free-standing (001) slab of polar orthorhombic (Pca21) HfO$_{2}$ with 6 cation layers, c as the polar axis, (1×2) cell, adsorbates: 2 OH⁻ (positive face) and 2 H⁺ (negative face), defects per 52 Å² cell: 2 Nd_Hf and 1 V_O, dopant site: outermost cation layer at the negative polar face
functional: one-shot HSE06 on r2SCAN+rVV10 orbitals and geometries
remark: not checked against measurements
solution energy (taking up hexagonal Nd2O3 and giving off monoclinic HfO2): -0.681 eV per Nd